DFT results

Task: estimate the HSE06 + SOC result for the InP/In<sub>0.5</sub>Ga<sub>0.5</sub>As<sub>0.9375</sub>P<sub>0.0625</sub> interface, (001) orientation, at the in-plane lattice constant of InP.
Answer: CBM of In<sub>0.5</sub>Ga<sub>0.5</sub>As<sub>0.9375</sub>P<sub>0.0625</sub> relative to InP -0.263 eV, VBM of InP relative to In<sub>0.5</sub>Ga<sub>0.5</sub>As<sub>0.9375</sub>P<sub>0.0625</sub> -0.424 eV, computed bandgap of InP 1.384 eV and computed bandgap of In<sub>0.5</sub>Ga<sub>0.5</sub>As<sub>0.9375</sub>P<sub>0.0625</sub> 0.698 eV

Q: What does r²SCAN+rVV10 with HSE06 band edges give for Cmcm InPO<sub>4</sub>(011) deposited on Pna2<sub>1</sub> CdP<sub>2</sub>(100)?
A: The VBM of InPO<sub>4</sub> relative to CdP<sub>2</sub> is -2.28 eV and the CBM of InPO<sub>4</sub> relative to CdP<sub>2</sub> is 0.14 eV.

Q: What does r²SCAN+rVV10 give for the Fm-3m Co(110)/F-43m ScNiSb(110) interface (remark: this method failed a lab check: work of separation)?
A: The ideal work of separation is 3.09 J/m^2.

Task: estimate the r²SCAN+rVV10 result for Cu<sub>3</sub>Au(111)/YF<sub>3</sub>(010) (β-YF3 type).
Answer: equilibrium interface separation d<sub>eq</sub> 2.61 Å